Simulation summary

With r2SCAN+rVV10, we obtain for ordered Hg0.5Zn0.5Te (Pna2_1) an average Hg vibrational frequency ω_av of 60 cm^-1, an average Zn vibrational frequency ω_av of 137 cm^-1 and an average Te vibrational frequency ω_av of 113 cm^-1.